[hybrid DFT (HSE06)] MgCdTi2O6 in R3: calculated smallest direct gap = 5.06 eV, calculated band-gap energy (incl. SOC) = 4.89 eV, calculated density = 4.99 g/cm³, energy above the convex hull of competing phases = 11 meV/atom
[DFT (r2SCAN)] Mg2InN in P63/mmc: formation energy E_f of the most favorable swap defect between two different elements = 1.30 eV
[r2SCAN+rVV10] Er2MgSe4 in Fd-3m, (100) surface (remark: may be polar): surface energy = 0.87 J m-2
[DFT (r2SCAN)] InNbO3 in C2/m: net magnetic moment μ = 0.00 μB per atom
[DFT (r2SCAN)] Y3Mg2Os in P4/mmm, (001) surface: surface energy = 0.76 J m-2
[DFT (r2SCAN)] Ti3Cu4(110) surface in I4/mmm: surface energy = 1.89 J m-2
[DFT-LDA] TlNiS in P21/c: elastic shear modulus = 19 GPa, tensile modulus = 49 GPa
[r2SCAN+rVV10] Ga2TeS in P-6m2: calculated density = 4.82 g/cm³, energy above the convex hull of competing phases = 81 meV/atom, cohesive energy (E_coh) = 3.43 eV/atom
[r2SCAN+rVV10] pyrochlore Hg2Ru2O7(111) surface: surface energy = 1.27 J m-2
[DFT (r2SCAN)] SrGa2As2 in P63/mmc: net magnetic moment μ = 0.00 μB per atom
[DFT (r2SCAN)] thortveitite-type Cd2As2O7 in C2/m, neutral O vacancy: M_tot(with vacancy) − M_tot(pristine) = 0.00 Bohr magnetons
[r2SCAN+U] HfNb8Mo7O32 in Fmm2: calculated electronic band gap = 0.00 eV
[DFT (r2SCAN)] La8ZrTi7Sb8O48(0001) surface in P312: surface energy = 1.23 J m-2
[DFT (r2SCAN)] Ir2Pd in Immm: bulk modulus B0 = 308 GPa
[DFT (r2SCAN)] Li5Cu2Ge2 in P-3m1: bulk modulus B0 = 45 GPa
[r2SCAN+rVV10] Y5Ni2Bi in I4/mcm: A({001})/A_total from the Wulff construction = 18 %